DFT results

Formula & Space group & Functional & Result \\
\hline
CaHf$_3$N$_4$ & #221 & r²SCAN & root-mean-square Fermi velocity 10.36 10⁵ m/s; plasma frequency along a 6.56 eV; plasma frequency along b 6.56 eV; plasma frequency along c 6.56 eV \\
Ge$_3$Ta$_4$Ti & #140 & r²SCAN & root-mean-square Fermi velocity 4.56 10⁵ m/s; plasma frequency along a 2.43 eV; plasma frequency along b 2.43 eV; plasma frequency along c 2.60 eV \\
AuO$_3$V & #221 & r²SCAN & root-mean-square Fermi velocity 2.11 10⁵ m/s; plasma frequency along a 1.43 eV; plasma frequency along b 1.43 eV; plasma frequency along c 1.43 eV \\
Sb$_2$Te$_5$ & #166 & r²SCAN & root-mean-square Fermi velocity 10.92 10⁵ m/s; plasma frequency along a 7.12 eV; plasma frequency along b 7.12 eV; plasma frequency along c 10.19 eV \\
Ga$_8$PdSc$_2$ & #123 & r²SCAN & root-mean-square Fermi velocity 7.37 10⁵ m/s; plasma frequency along a 6.01 eV; plasma frequency along b 6.01 eV; plasma frequency along c 3.81 eV \\
As$_2$Ge$_3$ & #166 & r²SCAN & root-mean-square Fermi velocity 9.84 10⁵ m/s; plasma frequency along a 6.09 eV; plasma frequency along b 6.09 eV; plasma frequency along c 6.61 eV \\
VNiPt2 & Pmmn & r²SCAN & root-mean-square Fermi velocity 3.30 10⁵ m/s; plasma frequency along a 3.65 eV; plasma frequency along b 4.24 eV; plasma frequency along c 2.66 eV \\
Pt3Bi2S2 & I213 & r²SCAN & root-mean-square Fermi velocity 6.20 10⁵ m/s; plasma frequency along a 3.02 eV; plasma frequency along b 3.02 eV; plasma frequency along c 3.02 eV \\
PdSi$_2$ & #225 & r²SCAN & root-mean-square Fermi velocity 8.95 10⁵ m/s; plasma frequency along a 5.98 eV; plasma frequency along b 5.98 eV; plasma frequency along c 5.98 eV \\
C40 tantalum digermanide & - & r²SCAN & root-mean-square Fermi velocity 4.74 10⁵ m/s; plasma frequency along a 3.82 eV; plasma frequency along b 3.82 eV; plasma frequency along c 3.88 eV \\
Cu$_4$MgSb$_2$ & #123 & r²SCAN & root-mean-square Fermi velocity 6.02 10⁵ m/s; plasma frequency along a 2.92 eV; plasma frequency along b 2.92 eV; plasma frequency along c 3.05 eV \\
PtSi2 & Cmce & r²SCAN & root-mean-square Fermi velocity 8.16 10⁵ m/s; plasma frequency along a 5.16 eV; plasma frequency along b 3.96 eV; plasma frequency along c 4.35 eV \\
MgHf3N4 & P63/mmc & r²SCAN & root-mean-square Fermi velocity 3.92 10⁵ m/s; plasma frequency along a 1.93 eV; plasma frequency along b 1.93 eV; plasma frequency along c 1.54 eV \\
RbBiInF6 & F-43m & r²SCAN & root-mean-square Fermi velocity 3.97 10⁵ m/s; plasma frequency along a 2.41 eV; plasma frequency along b 2.41 eV; plasma frequency along c 2.41 eV \\
NbW$_3$ & #225 & r²SCAN & root-mean-square Fermi velocity 8.28 10⁵ m/s; plasma frequency along a 6.99 eV; plasma frequency along b 6.99 eV; plasma frequency along c 6.99 eV \\
tetragonal GeP & I4mm & r²SCAN & root-mean-square Fermi velocity 15.06 10⁵ m/s; plasma frequency along a 9.78 eV; plasma frequency along b 9.78 eV; plasma frequency along c 3.09 eV \\
Al$_3$Ga$_3$Zn & #146 & r²SCAN & root-mean-square Fermi velocity 14.20 10⁵ m/s; plasma frequency along a 10.71 eV; plasma frequency along b 10.71 eV; plasma frequency along c 10.50 eV \\
SbTe$_4$Y & #49 & r²SCAN & root-mean-square Fermi velocity 12.33 10⁵ m/s; plasma frequency along a 7.31 eV; plasma frequency along b 0.86 eV; plasma frequency along c 6.91 eV; difference between the highest and the lowest plasma frequency in r2SCAN 6.46 eV \\
VGe2 & I4/mmm & r²SCAN & root-mean-square Fermi velocity 5.62 10⁵ m/s; plasma frequency along a 5.09 eV; plasma frequency along b 5.09 eV; plasma frequency along c 3.97 eV \\
CHf$_2$O & #123 & r²SCAN & root-mean-square Fermi velocity 8.44 10⁵ m/s; plasma frequency along a 6.89 eV; plasma frequency along b 6.89 eV; plasma frequency along c 7.58 eV \\
tantalum(IV) oxide & #141 & r²SCAN & root-mean-square Fermi velocity 7.75 10⁵ m/s; plasma frequency along a 6.30 eV; plasma frequency along b 6.30 eV; plasma frequency along c 2.31 eV \\
Zr5Ti4 & P6/mmm & r²SCAN & root-mean-square Fermi velocity 2.56 10⁵ m/s; plasma frequency along a 2.66 eV; plasma frequency along b 2.66 eV; plasma frequency along c 2.42 eV \\
HfReW$_2$ & #225 & r²SCAN & root-mean-square Fermi velocity 8.81 10⁵ m/s \\
B$_2$Si & #191 & r²SCAN & root-mean-square Fermi velocity 17.11 10⁵ m/s; plasma frequency along a 11.68 eV; plasma frequency along b 11.68 eV; plasma frequency along c 13.11 eV \\